Simulation summary

Calculations on the reaction [C4H4N]* + MoCl5 → Cl* + [C4H4N]MoCl4 at a full inhibitor layer of pyrrole (bound by pyrrole + OH* → C4H4N* + H2O; 2.7 per nm²), less one molecule per cell, on amorphous Al2O3 surface with an OH density of 7.2 nm⁻² (10 Pa gas pressure, 1.11 nm² cell) with transition-state theory on r²SCAN+rVV10 (remark: not checked against measurements; from a constrained structure, not a true saddle; in the adsorbed product the ligand only bridges to the surface; one patch of a glass that a learned potential made; the slab has a lower form; with estimated vibrations) yield a log10 of the net turnover frequency in s⁻¹ at 250 °C, neglecting competing reactions of 3.1, a log10 of the net turnover frequency in s⁻¹ at 400 °C, neglecting competing reactions of 4.1 and a log10 of the net turnover frequency in s⁻¹ at 550 °C, neglecting competing reactions of 4.0.
Calculations on the reaction O-H* + MoO2Cl2 → O-MoO2Cl* + HCl at a full inhibitor layer of acetylacetone (enol) (bound by Hacac + OH* → C5H7O2* + H2O; 3.0 per nm²) on hydroxylated m-ZrO2(-111) surface (4.5 bridging OH/nm²) (10 Pa gas pressure, 1.33 nm² cell) with transition-state theory on HSE06-D3(BJ)//r²SCAN+rVV10 (remark: not checked against measurements; with estimated vibrations) yield a log10 of the net turnover frequency in s⁻¹ at 250 °C, neglecting competing reactions of -4.8, a log10 of the net turnover frequency in s⁻¹ at 400 °C, neglecting competing reactions of -4.0 and a log10 of the net turnover frequency in s⁻¹ at 550 °C, neglecting competing reactions of -3.5.
Calculations on the reaction [C6H6N]* + Ru(tmm)(CO)3 → [C6H6N]Ru(tmm)(CO)2* + CO (Ru(tmm)(CO)3 = tricarbonyl(trimethylenemethane)ruthenium) at a full inhibitor layer of aniline (bound by aniline + OH* → C6H6N* + H2O; 3.9 per nm²), less one molecule per cell, on amorphous Ta2O5 surface with an OH density of 4.7 nm⁻² (10 Pa gas pressure, 1.27 nm² cell) with transition-state theory on ωB97M-V//r²SCAN+rVV10 (remark: not checked against measurements; from a constrained structure, not a true saddle; one patch of a glass that a learned potential made; the slab has a lower form; with estimated vibrations) yield a log10 of the net turnover frequency in s⁻¹ at 150 °C, neglecting competing reactions of -20.2, a log10 of the net turnover frequency in s⁻¹ at 250 °C, neglecting competing reactions of -16.6 and a log10 of the net turnover frequency in s⁻¹ at 350 °C, neglecting competing reactions of -14.1.
With transition-state theory on optB88-vdW//r²SCAN+rVV10, we obtain for the reaction O-H* + MoCl5 → O-MoCl4* + HCl at a full inhibitor layer of ethanol (bound by EtOH + OH* → C2H5O* + H2O; 3.4 per nm²), less one molecule per cell, on amorphous SiO2 with 4.1 OH per nm² (1.45 nm² cell, gas at 10 Pa) (remark: not checked against measurements; from a constrained structure, not a true saddle; one patch of a glass that a learned potential made; the slab has a lower form; with estimated vibrations) a log10 of the net turnover frequency in s⁻¹ at 250 °C, neglecting competing reactions of 3.5, a log10 of the net turnover frequency in s⁻¹ at 400 °C, neglecting competing reactions of 2.7 and a log10 of the net turnover frequency in s⁻¹ at 550 °C, neglecting competing reactions of 2.1.
Calculations on the reaction SiH2(NEt2)2 → SiH(NEt2)2* + H* (SiH2(NEt2)2 = bis(diethylamino)silane) at a full inhibitor layer of aniline (bound by aniline → C6H6N* + ½ H2; 2.0 per nm²), less one molecule per cell, on bare W(110) (1.48 nm² cell, gas at 10 Pa) with transition-state theory on optB88-vdW//r²SCAN+rVV10 (remark: not checked against measurements; assumes that the H is carried off; with estimated vibrations) yield a log10 of the net turnover frequency in s⁻¹ at 150 °C, neglecting competing reactions of 4.3, a log10 of the net turnover frequency in s⁻¹ at 250 °C, neglecting competing reactions of 4.2 and a log10 of the net turnover frequency in s⁻¹ at 350 °C, neglecting competing reactions of 4.2.
With transition-state theory on r²SCAN+rVV10, we obtain for the reaction [C4H10O3P]* + Ru(tmm)(CO)3 → [C4H10O3P]Ru(tmm)(CO)2* + CO (Ru(tmm)(CO)3 = tricarbonyl(trimethylenemethane)ruthenium) at a full inhibitor layer of butylphosphonic acid (bound by BuPO3H2 + H* → PC4H10O3* + H2; 5.1 per nm²), less one molecule per cell, on H/Si(100)-(2×1) at one H per dimer atom (10 Pa gas pressure, 1.18 nm² cell) (remark: not checked against measurements; from a constrained structure, not a true saddle; with estimated vibrations) a log10 of the net turnover frequency in s⁻¹ at 150 °C, neglecting competing reactions of -20.6, a log10 of the net turnover frequency in s⁻¹ at 250 °C, neglecting competing reactions of -16.6 and a log10 of the net turnover frequency in s⁻¹ at 350 °C, neglecting competing reactions of -13.8.
With transition-state theory on r²SCAN+rVV10, we obtain for the reaction SiHCl3 → SiHCl2* + Cl* on pristine Si0.5Ge0.5(100) with tilted dimers in a p(2×2) arrangement (10 Pa gas pressure, 1.22 nm² cell) (remark: this method missed its lab check on sticking probabilities; a lower path may exist; one random arrangement of the alloy) a log10 of the net turnover frequency in s⁻¹ at 150 °C, neglecting competing reactions of 0.9, a log10 of the net turnover frequency in s⁻¹ at 250 °C, neglecting competing reactions of 0.7, a log10 of the net turnover frequency in s⁻¹ at 350 °C, neglecting competing reactions of 0.6 and a log10 of the net turnover frequency in s⁻¹ at 450 °C, neglecting competing reactions of 0.5.
With transition-state theory on HSE06-D3(BJ)//r²SCAN+rVV10, we obtain for the reaction N-H* + HfCp(NMe2)3 → N-Hf(C5H5)(NMe2)2* + HNMe2 (HfCp(NMe2)3 = (cyclopentadienyl)tris(dimethylamido)hafnium) at a full inhibitor layer of methanesulfonic acid (bound by MeSO3H + NH2* → CH3SO3* + NH3; 3.4 per nm²), less one molecule per cell, on a-Si3N4 surface bearing 4.3 NH2 groups and 4.3 NH groups per nm² (10 Pa gas pressure, 1.16 nm² cell) (remark: not checked against measurements; a spectator ligand has slipped on or left its metal; its edge-sharing tetrahedra may be unusually reactive; no saddle was found; one patch of a glass that a learned potential made; the products lie above the transition state; the slab has a lower form; with estimated vibrations) a log10 of the net turnover frequency in s⁻¹ at 150 °C, neglecting competing reactions of -16.8, a log10 of the net turnover frequency in s⁻¹ at 250 °C, neglecting competing reactions of -14.4 and a log10 of the net turnover frequency in s⁻¹ at 350 °C, neglecting competing reactions of -12.8.
With transition-state theory on r²SCAN+rVV10, we obtain for the reaction O-H* + Hf(NMe2)4 → O-Hf(NMe2)3* + HNMe2 (Hf(NMe2)4 = tetrakis(dimethylamido)hafnium) at a full inhibitor layer of (dimethylamino)trimethylsilane (bound by SiMe3(NMe2) + H* → SiC3H9* + C2H7N; 2.7 per nm²) on amorphous MoO3 with 4.1 OH per nm² (a model of molybdenum's native oxide) (1.46 nm² cell, gas at 10 Pa) (remark: not checked against measurements; a surface atom is drawn up, over an unknown barrier; from a constrained structure, not a true saddle; may be too low, as electrons probably enter the slab's coarsely sampled conduction band; one patch of a glass that a learned potential made; the top may be a constrained point on the way into the layer; with estimated vibrations) a log10 of the net turnover frequency in s⁻¹ at 150 °C, neglecting competing reactions of -3.8, a log10 of the net turnover frequency in s⁻¹ at 250 °C, neglecting competing reactions of -3.8 and a log10 of the net turnover frequency in s⁻¹ at 350 °C, neglecting competing reactions of -3.7.
Calculations on the reaction CF3C2H4SH → C3H4F3S* + H* (by S-H scission, on the surface's metal atoms) on clean TiN(100) surface (10 Pa gas pressure, 1.16 nm² cell) with transition-state theory on r²SCAN+rVV10 (remark: this method missed its lab check on sticking probabilities; a structure isn't fully relaxed; assumes that the H is carried off) yield a log10 of the net turnover frequency in s⁻¹ at 150 °C, neglecting competing reactions of 4.3, a log10 of the net turnover frequency in s⁻¹ at 250 °C, neglecting competing reactions of 3.9, a log10 of the net turnover frequency in s⁻¹ at 350 °C, neglecting competing reactions of 3.3 and a log10 of the net turnover frequency in s⁻¹ at 450 °C, neglecting competing reactions of 2.8.
With transition-state theory on r²SCAN+rVV10, we obtain for the reaction O-H* + Ru(tmm)(CO)3 → O-Ru(CO)3(tmm·H)* (Ru(tmm)(CO)3 = tricarbonyl(trimethylenemethane)ruthenium) at a full inhibitor layer of acetylacetone (enol) (bound by Hacac + OH* → C5H7O2* + H2O; 2.8 per nm²), less one molecule per cell, on OH-terminated wz-CoO(0001), 5.7 bridge-bonded OH per nm², a model for cobalt's native oxide (10 Pa gas pressure, 1.40 nm² cell) (remark: not checked against measurements; from a constrained structure, not a true saddle; other bonds change too; the true top may be higher; with estimated vibrations) a log10 of the net turnover frequency in s⁻¹ at 150 °C, neglecting competing reactions of -12.6, a log10 of the net turnover frequency in s⁻¹ at 250 °C, neglecting competing reactions of -10.4 and a log10 of the net turnover frequency in s⁻¹ at 350 °C, neglecting competing reactions of -9.1.
Calculations on the reaction MoCl5 → MoCl4* + Cl* at a full inhibitor layer of methanesulfonic acid (bound by MeSO3H → CH3SO3* + ½ H2; 5.9 per nm²), less one molecule per cell, on bare Mo(110) surface (10 Pa gas pressure, 1.54 nm² cell) with transition-state theory on optB88-vdW//r²SCAN+rVV10 (remark: not checked against measurements; a higher saddle may lie on the way; an unconfirmed saddle; each molecule is taken to wait as the bound ion; the adsorbed precursor is ionized, so this holds only at about one per cell; the product can fall back, so it assumes a further step that takes 1 s; the reference layer relaxed to a lower form; with estimated vibrations) yield a log10 of the net turnover frequency in s⁻¹ at 250 °C, neglecting competing reactions of -16.1, a log10 of the net turnover frequency in s⁻¹ at 400 °C, neglecting competing reactions of -12.8 and a log10 of the net turnover frequency in s⁻¹ at 550 °C, neglecting competing reactions of -10.7.
Calculations on the reaction O-H* + HfCp2Cl2 → O-Hf(C5H5)Cl2* + CpH (HfCp2Cl2 = dichlorobis(cyclopentadienyl)hafnium) on amorphous HfO2 with 6.7 OH per nm² (1.19 nm² cell, gas at 10 Pa) with transition-state theory on optB88-vdW//r²SCAN+rVV10 (remark: r2SCAN+rVV10 missed its lab check on sticking probabilities; one patch of a glass that a learned potential made; with estimated vibrations) yield a log10 of the net turnover frequency in s⁻¹ at 150 °C, neglecting competing reactions of 2.3, a log10 of the net turnover frequency in s⁻¹ at 250 °C, neglecting competing reactions of 3.6, a log10 of the net turnover frequency in s⁻¹ at 350 °C, neglecting competing reactions of 3.0 and a log10 of the net turnover frequency in s⁻¹ at 450 °C, neglecting competing reactions of 2.3.
With transition-state theory on optB88-vdW//r²SCAN+rVV10, we obtain for the reaction Si(nPr)(OMe)3 → C6H15O3Si* + H* (by C-H scission; Si(nPr)(OMe)3 = trimethoxy(propyl)silane) on bare Cu(111) surface (10 Pa gas pressure, 1.48 nm² cell) (remark: r2SCAN+rVV10 missed its lab check on sticking probabilities; assumes that the H is carried off; with estimated vibrations) a log10 of the net turnover frequency in s⁻¹ at 150 °C, neglecting competing reactions of -6.9, a log10 of the net turnover frequency in s⁻¹ at 250 °C, neglecting competing reactions of -6.1, a log10 of the net turnover frequency in s⁻¹ at 350 °C, neglecting competing reactions of -5.5 and a log10 of the net turnover frequency in s⁻¹ at 450 °C, neglecting competing reactions of -5.0.
With transition-state theory on r²SCAN+rVV10, we obtain for the reaction O-H* + MoCl5 → O-MoCl4* + HCl at a full inhibitor layer of acetylacetone (enol) (bound by Hacac + OH* → C5H7O2* + H2O; 2.0 per nm²) on amorphous TiO2 surface with an OH density of 4.1 nm⁻² (10 Pa gas pressure, 1.46 nm² cell) (remark: not checked against measurements; one patch of a glass that a learned potential made; with estimated vibrations) a log10 of the net turnover frequency in s⁻¹ at 250 °C, neglecting competing reactions of 3.2, a log10 of the net turnover frequency in s⁻¹ at 400 °C, neglecting competing reactions of 2.3 and a log10 of the net turnover frequency in s⁻¹ at 550 °C, neglecting competing reactions of 1.7.
With transition-state theory on HSE06-D3(BJ)//r²SCAN+rVV10, we obtain for the reaction N-H* + Ru(EtCp)2 → N-Ru(EtCp)* + EtCpH (Ru(EtCp)2 = bis(ethylcyclopentadienyl)ruthenium) on AlN(0001) with 3/4 ML NH2 and 1/4 ML NH3 on the top-layer Al atoms (10 Pa gas pressure, 1.00 nm² cell) (remark: r2SCAN+rVV10 missed its lab check on sticking probabilities; a lower path may exist; crowded by its periodic images; the polar slab has an unscreened field) a log10 of the net turnover frequency in s⁻¹ at 150 °C, neglecting competing reactions of -33.9, a log10 of the net turnover frequency in s⁻¹ at 250 °C, neglecting competing reactions of -27.6, a log10 of the net turnover frequency in s⁻¹ at 350 °C, neglecting competing reactions of -23.2 and a log10 of the net turnover frequency in s⁻¹ at 450 °C, neglecting competing reactions of -20.0.